First-principles data

Ru(EtCp)2 adsorbed on bare Ir(111), molecular adsorption, coverage 0.98 nm⁻² by r²SCAN+rVV10 (remark: partly dissociated, with a bond stretched by over 18%; at best metastable, as a reacted form is lower in r2SCAN+rVV10) => shortest interfacial C-Ir bond, adsorbate C to substrate Ir 2.08 angstrom, largest adsorption-induced change in C-H bond length 0.253 angstrom, largest adsorption-induced change in Ru-C bond length 0.044 angstrom, maximum adsorption-induced C–C bond length change 0.040 angstrom